[rev-vdW-DF2] elementary step SiH2Cl2* → SiHCl2* + H* on CoSi(100) (Co/Si termination, PF3 precoverage 4.3 nm⁻²), periodic surface cell of 1.17 square nanometres (remark: this method missed its lab check on clean surfaces' barriers): forward activation barrier from the adsorbed reactant = 0.15 eV, reverse activation barrier from the separately adsorbed products = 0.26 eV, ETS relative to the gas-phase reactant = -0.73 eV, change in apparent activation energy relative to the clean surface, both measured from the gas phase = 0.63 eV
[DFT-HSE06] interstitial H near the interface of amorphous Al2O3 on ZnO(11-20), 2.7 Å into the amorphous Al2O3 from interface 1, bonded to 1 O at charge +1, bonded to 2 Al at charge -1 (remark: one site in one model; a metastable level; not converged with the cell's size; this method missed its lab check; includes rebonding): optical (vertical) defect level for charge 0 → -1, referenced to the valence band edge of ZnO = 3.07 eV, Franck-Condon relaxation energy in charge state -1 after the vertical transition from 0 = 1.86 eV, total mass-weighted displacement, 0/-1 = 5.5 amu^½ Å
[rev-vdW-DF2] hydroxylated α-cristobalite SiO2(101) (single silanols, 4.9 OH/nm²), band of the torsion of OH bonded to Zr (one mode per cell) at the reacting site before the step Zr-O-H* + HfCl4 → Zr-O-HfCl3* + HCl (earlier: ZrCl4 binds at O-H and loses Cl as HCl, then H2O replaces the grafted group's Cl with OH, releasing HCl (three times)), slab model with a cell area of 1.6 nm² (remark: not checked against measurements; less sure, as it couples to atoms that were held): per-cell infrared absorption intensity for light polarized normal to the surface = 15 km/mol
[r2SCAN molecular dynamics] AlN(10-10) slab whose top Al atoms each carry one OH and whose top N atoms each carry one H, recoil ejection of H from the surface, PKA: outermost H with 1 H–O bond to the surface, E_PKA = 6.419 eV, direction: outward normal, cell: 0.93 nm², temperature: 0 K, one trajectory: maximum attractive force on the departing H atom = 5.68 eV/Å, H rise at F_max = 0.71 Å, ejection angle from the surface normal as the H clears the surface = 61 °, lateral KE of the ejected H as it comes clear = 0.54 eV, total kinetic energy of the slab atoms at the moment the H comes clear = 0.10 eV, maximum slab-atom displacement d_max as the H clears the surface = 0.35 Å
[r2SCAN+rVV10 on r2SCAN geometries] added Cr atom in a-SiN:H (H content 20 at.%), ensemble mean over amorphous models, lowest-energy site in each (remark: not checked against measurements; the glass is a bond-switching model; the guest binds to a flaw of the glass in some cells): (2+/+) thermodynamic transition level above the valence band edge = 1.47 eV, (+/0) thermodynamic transition level above the valence band edge = 1.51 eV
[HISS] an O vacancy with added 2 H near the interface of HfSiO4 on Si(001), 0.4 Å into the amorphous HfSiO4 from interface 1, the upper (001) face of Si against HfSiO4 (remark: one site in one model; the passivant doesn't stay bonded at the defect; not checked against measurements): binding energy of 2 H relative to free atoms (positive = bound), in charge state 0 before and after = 4.50 eV, binding energy relative to 2 free H atoms (positive if bound), Fermi level at the CBM of Si = 4.50 eV
[DD-PBE0 on HSE06 geometries] wurtzite GaN (space group P63mc), Rh on Ga's site, charge -1, spin 3/2, about C3v symmetry, nucleus: Ga with 4 N at 1.93 to 1.95 Å, 6.38 Å from the atom with the most spin, mean of 6 alike (remark: the isotropic part lacks core polarization): ⁶⁹Ga isotropic hyperfine coupling = 2.38 MHz, anisotropic part (A∥ − a_iso)/2 of the ⁶⁹Ga hyperfine interaction = 0.16 MHz
[r2SCAN on r2SCAN+rVV10 geometries] unsupported (101) thin film of I41/amd anatase TiO2 with a thickness of 6 metal-atom layers, 2×1 cell, bare, 2 Ga and 1 V_O per 39 Å² cell with Ga substituted for Ti, dopants in the outermost cation layer (remark: not checked against measurements): solution energy (taking up β-Ga2O3 and giving off rutile TiO2) = 0.619 eV per Ga, E_vac offset change vs. undoped film (dopant-side face − far face) = -0.46 eV
[rev-vdW-DF2] gaseous HgI2 in the saturated vapor over solid HgI2, layered I41/amd phase, primitive cell with Z = 8 (remark: this method missed its lab check on differences between like compounds; melting and decomposition are ignored; this functional's sublimation energies depend on the pseudopotentials): vapor mole fraction yi at P_sat = 1 Torr = 1
[HSE06 on r2SCAN geometries] non-crystalline In–Ga–Zn oxide with [In]:[Ga]:[Zn] = 5:1:3, In atom (bonded to 5 O; 2.81 Å from the defect) at interstitial H (charge -1; as a hydroxyl; nearest metals Zn at 2.5 Å, Zn at 2.8 Å, In at 2.8 Å, In at 2.8 Å and Zn at 2.8 Å) (remark: such values missed their lab check, which had only other elements; a learned potential made the glass; it may ionize in a larger cell; metals trap two of the electrons, and in HSE06 such forms are almost never as stable as charge +1; includes a lasting rearrangement of the glass): ¹¹⁵In C_Q = -263 MHz
[HISS] substitutional Zn on an Hf site near the amorphous HfO2/amorphous In3GaZn2O8 interface, distance to interface 1 = 0.1 Å, in a-In3GaZn2O8, O coordination number 6 (remark: one site in one model; a metastable level in HSE06; the glass itself may hold the carrier; involves a charge at which the stack's own anions bond to each other; the same calculation in HSE06 missed its lab check): (0/-1) charge transition level above the VBM of amorphous In3GaZn2O8 = 2.38 eV
[ωB97X-D3(BJ)] the gas-phase oxidative addition Ru(chd)(CO)2 + PH3 → RuH(PH2)(chd)(CO)2, chd: 1,3-cyclohexadiene: Hirshfeld charge of Ru in the first reactant = 0.30 e, d(P–H) of the reacting bond in the second reactant = 1.42 Å, Mayer's bond order for the reacting phosphorus-hydrogen bond in the second-listed reactant = 0.98, Hirshfeld charge at the P center of the second reactant = 0.02 e
[r2SCAN+rVV10] β-Si3N4(0001) surface terminated with 6.0 NH2 and 6.0 NH per nm², gain peak (mostly the twist of NH2 bonded to two Si) in the infrared difference spectrum (after less before, reacting groups only, field normal to the surface, 20 cm-1 line width) of the step N-H* + MoCl5 → N-MoCl4* + HCl, slab model with a cell area of 1.5 nm² (remark: not checked against measurements; other bonds also changed, which the equation doesn't show; the product may have lower forms): IR intensity gain per cell, expressed as a single line of equal peak height = 65 km/mol
[LDA on r2SCAN+rVV10 geometries] substrate-free (100) film of beta-Ga2O3 (C2/m) made up of 6 cationic layers, indexed with a 12.2 × 3.0 × 5.8 Å unit cell, 2×1 lateral cell, unpassivated faces, 2 Zn at Ga sites plus 1 vacant O site per 35 Å² cell, dopants in the outermost cation layer (remark: not checked against measurements): solution energy (taking up wurtzite ZnO and giving off β-Ga2O3) = 0.386 eV per Zn, E_vac offset change vs. undoped film (dopant-side face − far face) = -0.27 eV
[B3LYP-D4/C-PCM] second intermediate in the aqueous cleavage of the B-O bond of B(OH)F-OSi(OH)3 (a cluster model of borosilicate glass) by HF with HCl, 3 further explicit waters, etchant at 1 mol/L, its parts already together, associative path; at this point: adduct: B(central)–O(leaving) bond length = 1.530 Å
[TASK on r2SCAN+rVV10 geometries] MoTe2 (2H polytype, P63/mmc) containing 2.6×10²⁰ P atoms per cm³ on 1% of its Te lattice sites, bulk layered structure, periodically repeated neutral impurities, r2SCAN+rVV10 lattice of the pure host, spin-orbit coupling not included (remark: not checked against measurements; the valence band edge is ill-defined): doping-induced energy shift of the lowest VBM sublevel, minority spin = -0.091 eV, spectral weight of the lowest minority-spin level formed by the splitting of the top of the valence band = 64 %, ΔE on doping, 2nd-lowest split VBM level (minority spin) = 0.279 eV, host VBM character of the second-lowest VBM-derived minority-spin level = 33 %
[rev-vdW-DF2] surface reaction CH3CHCH* → CH3CCH* + H* over η2-CuAl(001) (Al/Cu termination, b < c < a setting): length of the breaking C-H bond in the transition state = 1.69 Å, TS imaginary mode frequency with a frozen slab (absolute value) = 769 1/cm, q_ads(TS), net Bader charge = -1.88 e, ZPE difference between transition state and initial state = -0.16 eV
[DFT-PBEsol] Sb_5 on Si(100)-(2×1) fully terminated by H at one H per dimer atom, unreacted on the surface (remark: the same calculation in r2SCAN+rVV10 missed its lab check; the flat form isn't level): heaped or upright minus flat-lying energy difference = -1.19 eV
[r2SCAN+rVV10] antiparallel bilayer of MgCl2 on PtS2 with its upper layer shifted 5/12 of the cell's long diagonal from AbC CbA stacking, strain-matched to a common lattice, stacking letters run upward with anion sites capitalized, AbC AcB falls at 1/3 (remark: not checked against measurements): E − E(AbC AcB) = 6.95 meV per unit cell, perpendicular distance between facing atomic planes of neighbouring layers = 3.182 Å, ΔV (top vacuum − bottom vacuum) = 159.2 mV
[harmonic transition-state theory on RPBE//rev-vdW-DF2] reaction SiCl4* → SiCl3* + Cl* on Si-terminated IrSi(011) (axes b < a < c) precovered with 7.6 Cl per nm², periodic surface cell of 1.57 square nanometres (remark: the barrier may be too high, as the path starts above the reactants' lowest state; the layer rearranges into a higher form than its reference, and a lower one may exist; may be too fast, as any rise to the separated fragments isn't counted): log10 of the reactive sticking probability at 300 °C, assuming no blocking by the layer = -40.5
[LC-ωPBE-D3(BJ)/SMD//B3LYP-D4] Si-N bond breaking by aqueous N(CH3)4⁺/OH⁻ etchant in the Si nitride model cluster Si(NH2)2(OH)-N(SiH3)2, associative mechanism, not the lowest pathway located, 3 additional explicit waters, preformed etchant complex at 1 mol/L (remark: this method missed its lab check; ωB97M-V's Si-N barriers are far below those from measured etch rates): overall free-energy barrier ΔG‡ (25 °C, largest climb from the reactants or any earlier minimum) = 76.3 kJ/mol
[PBEsol ΔSCF on r2SCAN geometries] non-crystalline HfO2 confined between the (001) faces of two Ti3AlC electrodes, O atom (bonded to 4 Hf at 2.03 to 2.46 Å; 3.2 Å from the defect's centre; 4.5 Å into the amorphous HfO2 from the electrode's outer plane) at Cl on O's site (1.9 Å into the amorphous HfO2 from the electrode's outer plane) in a stack (remark: atoms' shifts narrowly missed their lab check; one small model of the interface; the stack's own moments are left out; the oxide's binding energies are probably too high): O 1s BE (vs. EF, calibrated to one measured line) = 531.29 eV
[harmonic transition-state theory on r2SCAN+rVV10//rev-vdW-DF2] the reaction MoOCl4* → MoCl4* + O* on Si-terminated tetragonal MoSi2(112) precovered with 6.5 Cl per nm², 1.24 nm² cell (remark: the same calculation in rev-vdW-DF2 missed its lab check on clean surfaces' barriers; the surface itself rearranges; the layer rearranges into a higher form than its reference, and a lower one may exist; an adsorbed state may be short-lived; may include a further rebuilding of the surface; the barrier may be far too high, as the top wasn't joined to the reactant; no saddle, as the path falls straight to the products; may be too fast, as any rise to the separated fragments isn't counted): decadic logarithm of the forward rate coefficient in s⁻¹ at 200 °C = 7.3, decadic logarithm of the forward rate coefficient in s⁻¹ at 300 °C = 7.9, decadic logarithm of the forward rate coefficient in s⁻¹ at 400 °C = 8.3
[r2SCAN+rVV10] Ti(0001) with 0.8 Br per nm² on its terrace, etch step *Ti + *Br → TiBr(g) (the Ti is an adatom, and takes Br from the terrace), 1.19 nm² cell (remark: not checked against measurements; r2SCAN+rVV10's magnetism here may be an artefact; the saddle may be that of another motion): Ea = 0.16 eV, reverse barrier from the adsorbed products = 0.19 eV